First-principles data

1. Ca2LaFe2GaO8 in Pmc21: HSE06 calculated least direct gap 3.61 eV, density 5.12 g/cm³, energy above competing phases 0 meV/atom
2. Cd4SiSe6 in Cc: HSE06 energy of formation -0.7 eV per atom
3. YB5O9 in P21/c: r2SCAN volume 9 Å³ per atom
4. Ag16PbMg7O32 in I-4: r2SCAN energy of formation -0.8 eV per atom
5. clinopyroxene ScNaGe2O6: derived from HSE06, and from the study of doping limits (r²SCAN, against HSE06's band edges) span between the two doping limits 3.12 eV
6. SrLaMnSbO6 in P21, neutral O vacancy: r²SCAN+U change of the net moment by a vacancy 0.00 μB
7. chalcopyrite MgSiAs2: derived from a search for surface states (r²SCAN+rVV10) (remark: may differ on a face or cut of like energy) share of the crystal's semilocal gap that the face keeps 74 %
8. CuZn8Al15O32 in R-3m: r²SCANh volume 9 Å³ per atom
9. CrCuP2Se6(0 0 1) in C2: r2SCAN surface energy 0.0 J/m²
10. Al5Ni3Hf2 in Fm-3m: r2SCAN energy of formation -0.5 eV per atom
11. PdSeO3 in P21/m: r²SCAN+rVV10 density 5.16 g/cm³, energy above competing phases 5 meV/atom, cohesive energy 3.84 eV/atom
12. D019 AlTi3, O interstitial (O_i): r2SCAN binding energy of one added O atom 5.90 eV, volume that one added O atom takes up 2.7 Å³, change of the cell's net moment with one O atom added 0.00 μB
13. Al6Ru5Ni in Immm: r2SCAN bulk modulus 212 GPa
14. Ga4PbO7 in C2/c: r2SCAN energy of formation -1.9 eV per atom
15. HgPm4Se3 in I4/mmm: r²SCAN+rVV10 (remark: 4f moments left out) net moment 0.0 μB per atom
16. Tl5Ho3(1 1 1) in Cmcm: r2SCAN work function 4.0 eV